First-principles data

r²SCAN+rVV10 predicts that Pd(111)/TaN-terminated Ta₂N(101̄1) has an interfacial spacing d of 1.88 Å.
r²SCAN+rVV10 gives Pt(111)/polar orthorhombic hafnia-type ZrO₂(100) an interfacial spacing d of 1.92 Å.
r²SCAN+rVV10 gives Cu(001)/Nb₂O₅(111) an interfacial spacing d of 1.61 Å.
r²SCAN+rVV10 gives Ag(001) on ZrO2(210) (polar orthorhombic hafnia structure) an interfacial spacing d of 2.00 Å.
r²SCAN+rVV10 gives Fe(110)/TiC(110) an interfacial spacing d of 1.58 Å.
r²SCAN+rVV10 predicts that Ir(111) on MoO2(100) (tugarinovite structure) has an interfacial spacing d of 1.95 Å.
r²SCAN+rVV10 predicts that Os(0001)/Nb₂O₅(111) has an interfacial spacing d of 1.93 Å.
r²SCAN+rVV10 gives Co(0001)/SnO₂(110) an interfacial spacing d of 1.50 Å.